First-principles data

| Formula | Space group | System | Theory | Remark | Result |
|---|---|---|---|---|---|
| TiGeSb$_{2}$S$_{6}$ | P6$_{3}$22 | ISPIN = 1 | optB86b-vdW | - | density 3.92 g/cm³; states at Fermi level 0.149 per eV per atom |
| Sr3Tm2Si5 | P21/m | - | r2SCAN | - | volume 25.0 Å³ per atom |
| AcS$_{2}$ | P4bm | - | r2SCAN | - | density 6.28 g/cm³; cohesive energy 5.30 eV/atom |
| NiMnO$_{2}$ | Pmma | - | r2SCAN+U | - | magnetic moment 0.00 μB per atom |
| GeW$_{2}$O$_{6}$ | Pm | - | r2SCAN | - | formation energy -2.01 eV per atom |
| MgV$_{4}$O$_{5}$ | I4/m | - | HSE06 | - | largest atomic moment 2.17 μB; magnetisation 0.00 T; lead of parallel spins over the best other order -317 meV per magnetic atom |
| Al$_{2}$Mo$_{3}$N$_{6}$ | P6$_{3}$22 | - | r2SCAN | - | formation energy -0.96 eV per atom |
| Ti4Mn2InSn | P-4m2 | (111) surface | r2SCAN | - | surface energy 1.61 J/m² |
| Ba$_{4}$Mn$_{2}$Ta$_{2}$O$_{11}$F | P4$_{2}$/mmc | - | HSE06 | - | theoretical band gap 1.34 eV |
| Zn2FeScO5 | P63/mmc | - | r2SCAN+U | - | theoretical band gap 1.93 eV |
| BaNi9 | P-3 | - | r2SCAN | - | bulk modulus 62 GPa |
| CaMoFe | Pmmn | - | r2SCAN | - | formation energy 0.10 eV per atom |
| TaMnCo$_{2}$ | Fm$\bar{3}$m | - | r2SCAN | - | density 11.17 g/cm³; energy above competing phases -88 meV/atom; cohesive energy 5.42 eV/atom; states at Fermi level 0.49 per eV per atom |
| Mg$_{3}$IrO$_{6}$ | Ia$\bar{3}$ | - | r2SCAN | - | formation energy -2.06 eV per atom |
| MnAl$_{3}$ | P4$_{2}$/mnm | - | r2SCAN | - | bulk modulus 93 GPa |
| Cs$_{2}$Au$_{3}$ | Immm | - | r2SCAN | - | formation energy -0.34 eV per atom |
| LiZn$_{3}$Sc$_{2}$S$_{6}$ | P3m1 | - | r2SCAN+rVV10 | the magnetic order is undecided | magnetic moment 0.03 μB per atom |
| Zn$_{3}$SnSe$_{5}$ | Pmma | - | r2SCAN+rVV10 | - | density 5.27 g/cm³; energy above competing phases 118 meV/atom; cohesive energy 3.03 eV/atom |
| Li$_{2}$VO$_{2}$ | P$\bar{3}$m1 | - | r2SCAN+U | - | shear modulus 87 GPa; Young's modulus 211 GPa |
| Ru$_{4}$C | Cmmm | - | r2SCAN | - | volume 12.2 Å³ per atom |
| Y$_{2}$TaS$_{5}$ | P2$_{1}$/m | - | r2SCAN+rVV10 | - | magnetic moment 0.00 μB per atom |
| AlTi$_{3}$O$_{6}$ | P2/c | - | r2SCAN | - | volume 9.9 Å³ per atom |
| ScGa$_{5}$As | P1 | - | r2SCAN | - | formation energy -0.33 eV per atom |
| CdMn$_{2}$WO$_{6}$ | R3 | - | r2SCAN+U+rVV10 | - | bulk modulus 147 GPa |